{"compound": "amorphous In-Ga-O with In:Ga = 3:1", "system": "In atom (bonded to 5 O; 3.29 Å from the defect) at an O vacancy (charge +2; the missing O was bonded to 4 In; nearest metals In at 2.2 Å, In at 2.4 Å, In at 2.7 Å, In at 2.7 Å and In at 3.3 Å)", "method": "DFT-r2SCAN", "remark": "not checked against measurements; a learned potential made the glass; includes a lasting rearrangement of the glass; without the cell's charged background, about 0.2 eV higher per unit of positive charge; with the core hole its sign may differ", "initial-state ΔBE(In 1s) vs. the In mean in the defect-free film [eV]": -0.41, "In 1s BE shift (initial state only, same atom, defective minus pristine) [eV]": -0.15}